First-principles data

rev-vdW-DF2 run on bond cleavage in NH₃* to yield NH₂* and H* on Rh(111) with an acetylacetonate adlayer of 1.3 ligands nm⁻², 1.57 nm² cell, acac: acetylacetonate (remark: this method missed its lab check on clean surfaces' barriers; any barrier to entering the layer is left out) finished: energy of the transition state relative to the gas-phase reactant = 0.13 eV
HSE06 on r²SCAN geometries run on a-InGaZnO₄, O atom (neighbours Ga at 1.85 Å (which has 4 O), Zn at 2.01 Å (4 O), Ga at 2.09 Å (5 O), Zn at 2.21 Å (5 O); 3.75 Å from the defect) at an O vacancy (charge 0; the missing O was bonded to 2 In and 1 Zn; nearest metals In at 1.8 Å, In at 1.8 Å, Zn at 2.9 Å, Zn at 3.4 Å and Ga at 3.6 Å) (remark: such values missed their lab check; a learned potential made the glass) finished: quadrupole coupling C_Q of ¹⁷O = -4.51 MHz, field-gradient asymmetry η = 0.61
r²SCAN+rVV10 run on bare Ir(111) surface, surface Ir atom (bonded to 9 Ir, and to C of the adsorbate; 0.1 Å above the adsorbate-free surface's top heavy atom) beside intact adsorbed CH3, adsorbate coverage of 0.98 per nm² finished: shortest bond length Ir-Ir = 2.73 Å, longest bond length Ir-Ir = 2.75 Å, bond length Ir-C (to the adsorbate) = 2.11 Å
r²SCAN+rVV10 run on β-Si3N4(0001) with 6.0 NH2 and 6.0 NH per nm², etch step (*N)2(*NH)SiF + HF(g) → (*N)2SiF2···*NH2 (HF adding across the Si-N back bond (to *NH); biaxially strained by -4%), 1.38 nm² cell finished: zero-point correction to the activation barrier (from the adsorbed state) = 0.01 eV, zero-point correction to the transition-state energy (relative to the separated reactants) = 0.09 eV, zero-point correction to the adsorption energy before reaction = 0.07 eV, zero-point correction to the reaction energy (from the separated reactants to the product) = 0.14 eV
HSE06 on r²SCAN geometries run on In-Ga-Zn oxide (amorphous, 5:1:3 metal atomic ratio), O atom (bonded to 2 In, 1 Ga and 1 Zn; 3.53 Å from the defect) at an O vacancy (charge +2; the missing O was bonded to 4 In; nearest metals In at 2.1 Å, In at 2.4 Å, In at 2.5 Å, In at 2.6 Å and Zn at 3.7 Å) (remark: such values missed their lab check; a learned potential made the glass) finished: quadrupole coupling C_Q of ¹⁷O = 2.43 MHz
rev-vdW-DF2//r²SCAN+rVV10 run on hydrogen-terminated GaN(000-1) surface, neutral Si atom on Ga's site, three out of four top-layer atoms carry H, 1.05 nm² simulation cell (remark: r2SCAN+rVV10 missed its lab check; its electronic state is in doubt; the polar slab has an unscreened field) finished: segregation energy from the sixth atomic layer to the second atomic layer (negative if favourable) = -0.19 eV
PBE0-D3(BJ)//ωB97X-D3(BJ) run on homogeneous gas-phase silylation step SiH₃Cl + SiH₄ → Si₂H₆ + HCl (remark: not checked against measurements) finished: reaction enthalpy at 298 K = 77.9 kJ/mol
LAK on r²SCAN geometries run on In-Ga-Zn oxide (amorphous, 2:1:2 metal atomic ratio), O atom (bonded to 1 In and 2 Ga; to 2 In and 2 Ga without the defect; 2.87 Å from the defect) at an O vacancy holding one H (charge +1; as H on metal; the missing O was bonded to 1 In, 1 Ga and 2 Zn; nearest metals Zn at 2.0 Å, Zn at 2.0 Å, Ga at 2.2 Å, In at 2.9 Å and Zn at 3.1 Å) (remark: such values missed their lab check; a learned potential made the glass; includes a lasting rearrangement of the glass) finished: quadrupole coupling C_Q of ¹⁷O = 4.42 MHz
ωB97X-D3(BJ) run on gaseous Al(OEt)3⁻, doublet, anion of: triethoxoaluminium finished: Al-O distance (center to ligand) = 1.763 Å, O-Al-O angle = 109 degrees
rev-vdW-DF2 run on CH₂C(CH)CH₂* → CH₂C(C)CH₂* + H* on Ru(10-15) (remark: this method missed its lab check) finished: activation barrier from the adsorbed reactant = 0.03 eV
r2SCAN meta-GGA run on a-In₂O₃, 15 O atoms (those within 4 Å of the defect) at an O vacancy holding one H (charge +1; as H on metal; the missing O was bonded to 3 In; nearest metals In at 1.6 Å, In at 2.2 Å, In at 2.4 Å, In at 3.1 Å and In at 3.8 Å) (remark: not checked against measurements; a learned potential made the glass; includes a lasting rearrangement of the glass; without the cell's charged background, about 0.2 eV higher per unit of positive charge) finished: mean initial-state O 1s binding-energy shift (relative to the same atoms without the defect) = 0.05 eV
ωB97M-V//ωB97X-D3(BJ) run on the gas-phase ion-pair formation e⁻ + Hf(NH2)(NMe2) → Hf(NH2)⁺ + NMe2⁻ + e⁻ (remark: not checked against measurements; spin-contaminated) finished: thermochemical threshold energy at 0 K = 9.66 eV
ωB97M-V//PBE0-D3(BJ) run on gas-phase reaction HfCl3(NHEt) → HfCl3 + NHEt (remark: not checked against measurements) finished: bond dissociation enthalpy at 298 K = 421.9 kJ/mol, Gibbs energy of reaction at 298 K and 1 bar = 372 kJ/mol, Gibbs energy of reaction at 500 K and 1 bar = 336 kJ/mol, Gibbs energy of reaction at 700 K and 1 bar = 301 kJ/mol
r²SCAN+SOC + Boltzmann transport with a constant mean free path run on IrV₂B₂ in No. 58, r2SCAN-relaxed structure, c < a < b (remark: the same calculation in r2SCAN missed its lab check; so anisotropic that a polycrystal's value can lie far from the mean) finished: apparent carrier density from the size of the mean Hall coefficient at 295 K = 24.5 ×10²² cm⁻³, Hall mobility at 295 K per nm of mean free path = 0.169 cm²/(V s)
a collision-limit estimate on ωB97M-V//PBE0-D3(BJ) run on gas-phase reaction [Pb(OiPr)2]2 → 2 Pb(OiPr)2 (remark: not checked against measurements) finished: log10 of an upper bound on the high-pressure rate constant in s⁻¹ (200 °C) = 0.8, log10 of an upper bound on the high-pressure rate constant in s⁻¹ (300 °C) = 4.4, log10 of an upper bound on the high-pressure rate constant in s⁻¹ (400 °C) = 6.9
LC-ωPBE-D3(BJ)/SMD//B3LYP-D4 run on Ge–O bond cleavage in Ge(OH)₃-OGeH₃ (a cluster model of GeO₂) by HF₂⁻ in aqueous solution, associative pathway, 3 additional explicit waters, etchant concentration 1 mol/L (remark: this method missed its lab check) finished: Gibbs energy of the product complex relative to the separated reactants (25 °C) = 2.9 kJ/mol